First-principles data

Q: What does RPBE on r²SCAN+rVV10 geometries give for an MFM capacitor of tetragonal (P4mm) PbZr₀.₅Ti₀.₅O₃ (001) with its Ir-terminated IrAl(001) top and bottom electrodes shorted (16 cation planes thick, ending in (Zr,Ti)O2 below and PbO above, ordered alloy, CsCl-type IrAl strained to fit the film, abrupt single-domain model, polarized away from the top interface) (remark: not checked against measurements; the electrode is strained by up to 5.7%; carriers spilled into the film in r2SCAN+rVV10, so barriers and fields reflect a pinned band edge, not the interface)?
A: The internal electric field along the film normal (positive along the polarization) is -4.5 MV/cm.

Task: estimate the PBEsol on r²SCAN+rVV10 geometries result for a shorted capacitor of polar (Pca21) Hf0.5Zr0.5O2 (001) between Mo(110) electrodes (8 cation planes thick, ordered alloy, bcc Mo strained to fit the film, abrupt single-domain model, polarization counted from cubic fluorite, with W in place of the metal of the electrode's first plane at its top interface, polarized away from the top interface) (remark: not checked against measurements).
Answer: internal electric field along the film normal (positive along the polarization) 0.5 MV/cm

Task: estimate the LDA on r²SCAN+rVV10 geometries result for an MFM capacitor at 0 V (ferroelectric: Pca21 Hf₀.₅Zr₀.₅O₂ (111), both electrodes: Ir (111)) (6 cation planes thick, ordered alloy, fcc Ir strained to fit the film, abrupt single-domain model, polarization counted from cubic fluorite, with 1/2 F added for each outermost cation at its top interface, polarized toward the top interface) (remark: not checked against measurements).
Answer: internal electric field along the film normal (positive along the polarization) 1.6 MV/cm

Q: What does PBEsol on r²SCAN+rVV10 geometries give for a shorted capacitor of wurtzite ZnO (0001) between N-ended MoN(0001) electrodes (8 cation planes thick, NiAs-type MoN strained to fit the film, abrupt single-domain model) (remark: not checked against measurements; an electrode reconstructed; carriers spilled into the film in r2SCAN+rVV10, so barriers and fields reflect a pinned band edge, not the interface)?
A: The internal electric field along the film normal (positive along the polarization) is -2.8 MV/cm.

Q: What does PBEsol on r²SCAN+rVV10 geometries give for an orthorhombic (Pca2_1) Hf₀.₅Zr₀.₅O₂(001) ferroelectric capacitor with Ti-terminated TiN(111) electrodes at zero bias (8-cation-layer single-domain film, chemically ordered alloy, rock-salt TiN electrodes strained to match it, abrupt interfaces, polarization relative to cubic fluorite, N-enriched top interface (1/2 atom added per outermost cation), polarized toward the top electrode) (remark: not checked against measurements; a band edge is near the Fermi level in r2SCAN+rVV10, so carriers may spill into the film)?
A: The internal electric field along the film normal (positive along the polarization) is -2.6 MV/cm.

Task: estimate the RPBE on r²SCAN+rVV10 geometries result for a shorted capacitor of wurtzite Al0.67Sc0.33N (0001) between Mo(110) electrodes (8 cation planes thick, ordered alloy with zigzag chains of the rarer cation, bcc Mo strained to fit the film, abrupt single-domain model, with Al in place of the metal of the electrode's first plane at its top interface, polarized away from the top interface) (remark: not checked against measurements; an electrode reconstructed).
Answer: internal electric field along the film normal (positive along the polarization) 4.0 MV/cm

Task: estimate the LDA on r²SCAN+rVV10 geometries result for a shorted capacitor of polar (Pca21) Hf0.5Zr0.5O2 (001) between Si-ended CoSi2(001) electrodes (8 cation planes thick, ordered alloy, fluorite-type CoSi2 strained to fit the film, abrupt single-domain model, polarization counted from cubic fluorite, with 1/2 O removed and 1/2 N added for each outermost cation at its top interface, polarized toward the top interface) (remark: not checked against measurements; the electrode is strained by up to 5.1%).
Answer: internal electric field along the film normal (positive along the polarization) 2.5 MV/cm

Q: What does PBEsol on r²SCAN+rVV10 geometries give for a polar tetragonal (P4mm) PbTiO₃(001) slab between the (001) faces of two short-circuited iridium electrodes (thickness 16 cation planes, TiO₂ at the lower interface and PbO at the upper, fcc Ir at the film's in-plane lattice constant, abrupt interfaces, one domain, P↓ pointing away from the top interface) (remark: not checked against measurements; carriers spilled into the film in r2SCAN+rVV10, so barriers and fields reflect a pinned band edge, not the interface)?
A: The internal electric field along the film normal (positive along the polarization) is -3.5 MV/cm.

Q: What does r²SCAN+rVV10 give for a shorted capacitor of wurtzite Al0.67Sc0.33N (0001) between Ti-ended TiN(111) electrodes (8 cation planes thick, ordered alloy with zigzag chains of the rarer cation, rock-salt TiN strained to fit the film, abrupt single-domain model, with 1/3 H added for each outermost cation at its top interface, polarized toward the top interface) (remark: not checked against measurements; the electrode is strained by up to 5.6%)?
A: The internal electric field along the film normal (positive along the polarization) is 4.3 MV/cm.

Q: What does PBEsol on r²SCAN+rVV10 geometries give for a short-circuited capacitor of tetragonal P4mm KNbO₃(001) with VN(001) electrodes (16 cation planes thick, ending in NbO2 below and KO above, rock-salt VN strained to fit the film, started as one domain, polarized away from the top interface) (remark: not checked against measurements; sensitive to the k-mesh; carriers spilled into the film in r2SCAN+rVV10, so barriers and fields reflect a pinned band edge, not the interface)?
A: The internal electric field along the film normal (positive along the polarization) is 0.7 MV/cm.

Q: What does TASK on r²SCAN+rVV10 geometries give for a ferroelectric Pca2_1 Hf₀.₅Zr₀.₅O₂(001) film sandwiched between W(110) electrodes under short-circuit conditions (film 8 cation planes thick, ordered alloying, bcc W at the film's in-plane lattice constant, sharp monodomain, cubic fluorite reference for P, Ta monolayer substituting the top electrode's film-side first plane, polarization pointing from the bottom interface toward the top) (remark: not checked against measurements)?
A: The internal electric field along the film normal (positive along the polarization) is -0.7 MV/cm.

Task: estimate the PBEsol on r²SCAN+rVV10 geometries result for polar o-phase (Pca21) Hf₀.₅Zr₀.₅O₂(001) with RuAl(110) top and bottom contacts shorted together (8 cation planes thick, ordered alloy, CsCl-type RuAl strained to the film, abrupt single-domain model, polarization referenced to cubic fluorite, 1/2 H added per outermost cation at the top interface, P pointing toward the top interface) (remark: not checked against measurements).
Answer: internal electric field along the film normal (positive along the polarization) 1.5 MV/cm